Computed values

At the optB86b-vdW level, ZrWS4 (space group P-6m2) (keeping the WMoS4 lattice) (remark: doubtful) shows a mean density of states in a window of roughly ±0.2 eV centred on E_F of 0.191 states/eV per atom. At the LDA level, Si3C2Ge (space group Imm2) (+0.8% uniaxial strain parallel to [100]) shows a mean density of states in a window of roughly ±0.2 eV centred on E_F of 0.129 states/eV per atom.